First-principles data

When Rb2S (Pnma) is calculated with DFT-PBEsol, the lattice constant a is 8.218 Å, the lattice constant b is 5.049 Å and the lattice constant c is 9.868 Å.